| Compound | Space group | System | Functional | Remark | Result |
|---|---|---|---|---|---|
| scandium indium selenide (ScInSe2) | R-3m | (11-20) face, film 5.8 angstroms in thickness | GGA-PBEsol | - | surface energy 0.70 J/m2 |
| intermetallic Pt4Au | - | (101)-oriented film, approx. thickness: 10 Å, orientation: {531} (parent cubic basis) | HSE06 | - | calculated band gap 0.00 eV |
| strontium rhodium cobalt silicide (SrRhCoSi2) | I-4m2 | Sn substitutional on Si (SnSi), substitution level 1/10 | HSE06 | - | substitution energy 0.98 eV |
| niobium chromium aluminum carbide (Nb3CrAl2C2) | P3m1 | In substitutional on Al (InAl) (15-fold site), substitution level 1/8 | rMS-RPBEl | doubtful: it includes the strain energy of another functional's geometry | substitution energy 0.51 eV |
| hafnium zirconium nitride (Hf4ZrN4) | I4/m | Na substitutional on Hf (NaHf), substitution level 1/16 | r²SCAN | - | density of states within about 0.4 eV of the Fermi level 0.347 states/eV per atom |
| zinc antimonide (ZnSb2) | P4_32_12 | (100) face, film 8.9 angstroms in thickness | r²SCAN | - | calculated band gap 1.06 eV |
| (11-20) ordered Hg0.2Zn0.8S0.4Te0.6 surface | R3m | film 8.3 angstroms in thickness | GGA-PBEsol | - | ionization energy 5.30 eV |
| (10-10) V4Au2CN surface | P-3m1 | film 10.1 angstroms in thickness | GGA-PBEsol | - | surface energy 2.73 J/m2 |